[rev-vdW-DF2] the reaction CHCHO* → CHCO* + H* on Rh(211) (remark: not checked against measurements): reaction energy for separately adsorbed reactants and products = -0.62 eV
[r²SCAN ΔSCF on r²SCAN+rVV10 geometries] α-cristobalite SiO2(101) with 4.9 single silanols per nm², surface O atom (bonded to H and Si, and to Mg of the adsorbate; level with the adsorbate-free surface's top heavy atom) beside the adsorbed product of the step O-Mg(C5H5)* + H2O → O-Mg(OH)* + CpH (earlier: MgCp2 binds at O-H and loses Cp as CpH), coverage 0.61 per nm² (remark: its lab check passed, but had no case like this; the product may have lower forms): O 1s core-level binding energy (CLBE, from the surface's pre-adsorption vacuum level, aligned to one measured peak) = 539.96 eV, O 1s relative binding energy (substrate line set to zero) = 1.98 eV, O 1s XPS shift due to initial-state effects, measured from the substrate's own peak = 1.42 eV, screening component of the substrate-referenced oxygen 1s binding-energy shift = 0.56 eV